Computed values

4H-SiC (P63mc), Er(Si) defect, 4H polytype, quasi-cubic Si site, q = +1, spin moment 2 μB, defect density 1e20 cm⁻³, without phonon-carrier scattering by PBEsol (partly with r2SCAN force constants) + T-matrix and Boltzmann transport (remark: the same calculation in r2SCAN missed its lab check on dopants that give free carriers; the defect's scattering is probably a little low; leaves out scattering by the defect's spin or reorientation; rough, as its electronic state depends on the k-points; sensitive to a small gap between the defect's levels) → mean phonon scattering rate at 2 THz due solely to defect-induced IFC changes 1.2 ns⁻¹, mean phonon scattering rate at 3 THz due solely to defect-induced IFC changes 9.1 ns⁻¹, mean phonon scattering rate at 4 THz due solely to defect-induced IFC changes 78 ns⁻¹, mean phonon scattering rate at 6 THz due solely to defect-induced IFC changes 180 ns⁻¹, mean phonon scattering rate at 8 THz due solely to defect-induced IFC changes 110 ns⁻¹, mean phonon scattering rate at 12 THz due solely to defect-induced IFC changes 80 ns⁻¹